Simulation summary

We ran LDA on Ge3 Nb1 Si1 Ti1 in C2 and found that its N(E) within ~0.2 eV of E_F is 0.338 states/eV per atom.

When Al3 N4 Sc1 in Amm2 is calculated with r²SCAN, the frequency of the lowest Γ-point optical mode (negative values denote imaginary frequencies) is 180.1 cm-1, the average lattice thermal conductivity at 300 K is 84.99 W/m-K and the mean κ_lat of the monoisotopic crystal at T = 300 K is 85.05 W/m-K.

We ran GGA-PBEsol on Al1 O6 Pb2 Ta1 in Fm-3m and found that its calculated minimum direct energy gap is 2.617 eV.

When Cl6 Ir1 K2 Li1 in I4/m is calculated with SG4, the average volume per atom is 23.1 Å^3/atom.